First-principles data

Formula; Symmetry; System; Theory; E_surf [J/m^2]
Ge5La3; Fdd2, #43; (012) facet; r2SCAN; 0.85
BSi3Ti5; P6_3/mcm, #193; (10-12) facet; r2SCAN; 2.27
MgO3Sn2; R-3, #148; (0001) facet; r2SCAN; 0.01
Al2FeZr6; P-62m, #189; (21-30) facet; r2SCAN+rVV10; 1.98
2,5-dithiobiurea; C2/c, #15; (10-1) facet; r2SCAN+rVV10; 0.22
β-TaON; P21/c; (11-1) surface; r2SCAN; 1.44
CoFe4In2; R-3m, #166; (01-18) facet; r2SCAN; 1.40
LiHoGe; P-62m; (10-11) surface; r2SCAN; 1.28
Cu2AlBSe4; I-4; (102) surface; r2SCAN; 0.45
In2SSn; I-42d, #122; (102) facet; r2SCAN+rVV10; 0.57
FeNbSe3; P-31c, #163; (0001) facet; r2SCAN+rVV10; 0.46
Al7Mg6; R-3m, #166; (10-11) facet; r2SCAN; 0.83